- N1 S1 Zr2 in P4/mmm, No. 123: PBE+SOC electronic density of states near the Fermi level (within about 0.2 eV) 0.550 states/eV per atom, mean carrier speed at the Fermi energy 7.788 10⁵ m/s
- Ru1 S1 Te1 in Cm, No. 8: DFT-PBEsol electronic density of states near the Fermi level (within about 0.2 eV) 0.585 states/eV per atom
- 1T-NbSe2, -1.5% (0001) biaxial strain, out-of-plane dimension fixed: r²SCAN+rVV10 electronic density of states near the Fermi level (within about 0.2 eV) 0.543 states/eV per atom, mean carrier speed at the Fermi energy 5.039 10⁵ m/s, energy relative to the unstrained structure 5.482 meV/atom, mean in-plane stress σ∥ (positive = tensile) -2.534 GPa
- Nb5 Zr1 in P2/m, No. 10, [010] axis strained by +1.5%, remaining dimensions unchanged: DFT-r2SCAN electronic density of states near the Fermi level (within about 0.2 eV) 1.424 states/eV per atom